Calculated properties

Formula & Symmetry & Functional & Remark & Result \\
\hline
In$_3$AgAs$_2$S$_2$ & P-4m2 & r2SCAN with spin–orbit coupling & The undoped crystal's own electrons and holes change the coefficient by 10 μV/K or more up to 10¹⁸ per cm³ at 300 K, up to 10¹⁹ at 600 K and up to 10²⁰ at 900 K, and the second set's often at heavier doping and lower temperature too. Those values, of which some even have their sign reversed, hang on the gap, and on giving electrons and holes the same relaxation time. r2SCAN usually makes a gap too narrow. HSE06 gives these bands a gap of 0.66 eV & undoped Seebeck coefficient (a, 300 K) -269 μV/K; undoped Seebeck coefficient (a, 600 K) -136 μV/K; undoped Seebeck coefficient (a, 900 K) -100 μV/K; undoped Seebeck coefficient (c, 300 K) -282 μV/K; undoped Seebeck coefficient (c, 600 K) -159 μV/K; undoped Seebeck coefficient (c, 900 K) -133 μV/K \\
PtBa$_5$Se$_4$ & I4/mmm & r2SCAN with spin–orbit coupling & The undoped crystal's own electrons and holes change the coefficient by 10 μV/K or more up to 10¹⁸ per cm³ at 900 K, and the second set's often at heavier doping and lower temperature too. Those values hang on the gap, and on giving electrons and holes the same relaxation time. r2SCAN usually makes a gap too narrow. HSE06 gives these bands a gap of 1.75 eV & undoped Seebeck coefficient (900 K) -663 μV/K \\
BiInPd$_2$Hf$_2$ & I-42d & HSE06 with spin–orbit coupling & - & undoped Seebeck coefficient (a, 300 K) -245 μV/K; undoped Seebeck coefficient (a, 600 K) -93 μV/K; undoped Seebeck coefficient (a, 900 K) -63 μV/K; undoped Seebeck coefficient (c, 300 K) -56 μV/K; undoped Seebeck coefficient (c, 600 K) -74 μV/K; undoped Seebeck coefficient (c, 900 K) -52 μV/K \\
BaYCuTe2S & Cmcm & HSE06 with spin–orbit coupling & - & undoped Seebeck coefficient (a, 600 K) -145 μV/K; undoped Seebeck coefficient (a, 900 K) -119 μV/K; undoped Seebeck coefficient (b, 600 K) -63 μV/K; undoped Seebeck coefficient (b, 900 K) -23 μV/K; undoped Seebeck coefficient (c, 600 K) -452 μV/K; undoped Seebeck coefficient (c, 900 K) -366 μV/K \\